- GaAlO3 [R32], neutral aluminum vacancy, 40-atom cell: PBEsol+D3(BJ) total magnetic moment per cell 3 μ_B, largest single-site spin moment (m_max) 0.365 μ_B
- sodium molybdate [I41/amd], vanadium at the molybdenum position, 1 in 4: DFT-PBE total magnetic moment per cell 1 μ_B, largest single-site spin moment (m_max) 0.210 μ_B
- R-phase bismuth ferrite, neutral iron-on-bismuth antisite, 30-atom cell: DFT (LDA) total magnetic moment per cell 5 μ_B, largest single-site spin moment (m_max) 4.041 μ_B
- dipotassium disulfide [P-62m], bromine at the sulfur position (site 2 of 2), 16.7% Br: DFT (r2SCAN) (remark: doubtful) total magnetic moment per cell 0.500 μ_B, largest single-site spin moment (m_max) 0.220 μ_B
- Sr2Ca2SiGe [Pmn21], Y substituting for Ca (next to 1 Ge and 3 Si), 1 in 8: DFT-PBEsol (remark: doubtful) total magnetic moment per cell 0.204 μ_B, largest single-site spin moment (m_max) 0.018 μ_B
- 1T-HfSe2 [P-3m1], Sb substituting for Se, 1 in 18: DFT (LDA) (remark: doubtful) total magnetic moment per cell 0.001 μ_B, largest single-site spin moment (m_max) 0.000 μ_B
- ordered Mg0.5Cd0.5Te [R3m], vanadium at the cadmium position, under +0.75% of biaxial strain in the (0001) plane ({111} on the underlying cubic axes), 25% V: TASK total magnetic moment per cell 3 μ_B, largest single-site spin moment (m_max) 2.657 μ_B
- aluminum oxide [R-3], cerium at the aluminum position (site 2 of 3), 1 in 16: DFT-PBEsol total magnetic moment per cell 0.973 μ_B, largest single-site spin moment (m_max) 0.898 μ_B
- rhombohedral ZnIn2S4 [R3m], Sb substituting for S (next to 3 In), 6.25% Sb: r2SCAN+D4 (remark: doubtful: the moment doesn't fit the electron count, so bands are partly filled on this k-mesh) total magnetic moment per cell 0.778 μ_B, largest single-site spin moment (m_max) 0.128 μ_B
- BaSrF2ClI [Pm], tellurium at the chlorine position (9-fold site), 12.5% Te: DFT-PBEsol total magnetic moment per cell 1 μ_B, largest single-site spin moment (m_max) 0.517 μ_B
- Sr2TiFeO6 [Fm-3m], Ca substituting for Sr, 1 in 8: hybrid DFT (HSE06) total magnetic moment per cell 16 μ_B, largest single-site spin moment (m_max) 3.533 μ_B
- mikasaite (Fe2S3O12), aluminum at the iron position (site 2 of 2), 1 in 4: DFT-PBEsol total magnetic moment per cell 15 μ_B, largest single-site spin moment (m_max) 4.046 μ_B
- In3PAsSb [P3m1], sulfur at the arsenic position (site 2 of 2), 25% S: DFT-PBEsol (remark: doubtful) total magnetic moment per cell 0.188 μ_B, largest single-site spin moment (m_max) 0.043 μ_B
- chromium(III) fluoride [R-3c], nickel at the chromium position, 1 in 8: DFT-PBEsol total magnetic moment per cell 22 μ_B, largest single-site spin moment (m_max) 2.310 μ_B
- ScGa3O6 [Cm], neutral Ga vacancy (site 1 of 3), 30-atom cell: DFT (LDA) total magnetic moment per cell 2.999 μ_B, largest single-site spin moment (m_max) 0.548 μ_B
- ordered SnS1.5Se0.5 [P3m1], antimony at the tin position (site 4 of 4), 1 in 12: DFT (LDA) (remark: doubtful) total magnetic moment per cell 0.000 μ_B, largest single-site spin moment (m_max) 0.000 μ_B
- ordered Sn0.5Si0.5C [P63mc], bismuth at the tin position, 12.5% Bi: revPBE (remark: doubtful: the moment doesn't fit the electron count, so bands are partly filled on this k-mesh) total magnetic moment per cell 0.565 μ_B, largest single-site spin moment (m_max) 0.095 μ_B
- Hf3SSe5 [P3m1], arsenic at the selenium position (site 4 of 5), 20% As: DFT-PBEsol (remark: doubtful) total magnetic moment per cell 0.107 μ_B, largest single-site spin moment (m_max) 0.034 μ_B
- W2SSeTe2 [P3m1], neutral tellurium-on-tungsten antisite (next to 3 S and 3 Te), 24-atom cell: rev-vdW-DF2 (remark: doubtful) total magnetic moment per cell 0.216 μ_B, largest single-site spin moment (m_max) 0.041 μ_B
- potassium chloride, sulfur at the chlorine position, 1 in 16: DFT-PBEsol total magnetic moment per cell 1 μ_B
- M'-YTaO4 [P2/c], As substituting for O (3-fold site), 1 in 16: DFT (r2SCAN) total magnetic moment per cell 1 μ_B, largest single-site spin moment (m_max) 0.327 μ_B
- La2Si3O9 [P63/m], gallium at the silicon position, 1 in 6: DFT (r2SCAN) total magnetic moment per cell 1 μ_B, largest single-site spin moment (m_max) 0.121 μ_B
- Sc2SeTe2, neutral selenium vacancy in a sheet, 35-atom cell: DFT-PBEsol (remark: doubtful: the moment doesn't fit the electron count, so bands are partly filled on this k-mesh) total magnetic moment per cell 0.500 μ_B, largest single-site spin moment (m_max) 0.085 μ_B
- Sr2CaF6 [P-3m1], neutral copper interstitial, 36-atom cell: DFT (LDA) total magnetic moment per cell 1 μ_B, largest single-site spin moment (m_max) 0.285 μ_B